DFT results

| crystal | space group | system | functional | remark | result |
|---|---|---|---|---|---|
| orthorhombic titanium monosilicide | Pnma, No. 62 | 0.2 atomic percent excess silicon | PBEsol + transition-state theory with r²SCAN vibrations | the same calculation in r2SCAN missed its lab check on diffusion in compounds; leaves out a mechanism that could be faster; a lower path may exist | Arrhenius activation energy at 300 °C of the net-transport (not tracer) diffusivity of Ti (along b) 2.97 eV; log10 of the net-transport (not tracer) diffusivity of Ti in cm²/s at 100 °C (along b) -45.2; log10 of the net-transport (not tracer) diffusivity of Ti in cm²/s at 300 °C (along b) -31.2; log10 of the net-transport (not tracer) diffusivity of Ti in cm²/s at 400 °C (along b) -27.4 |
| orthorhombic Al2Ti | Cmmm, No. 65 | 0.2 at.% off stoichiometry on the Ti-rich side, lattice constants a < b | r²SCAN + transition-state theory with r²SCAN vibrations | this method missed its lab check on diffusion in compounds; uses lower magnetic states in which it wasn't relaxed; a lower path may exist | Arrhenius activation energy at 300 °C of the net-transport (not tracer) diffusivity of Ti (along c) 2.65 eV; log10 of the net-transport (not tracer) diffusivity of Ti in cm²/s at 100 °C (along c) -39.9; log10 of the net-transport (not tracer) diffusivity of Ti in cm²/s at 300 °C (along c) -27.4; log10 of the net-transport (not tracer) diffusivity of Ti in cm²/s at 400 °C (along c) -24.0; prefactor of the net-transport (not tracer) diffusivity of Ti (along c) 8e-05 cm²/s; activation volume of the net-transport (not tracer) diffusivity of Ti (along c) 0.87 atomic volumes |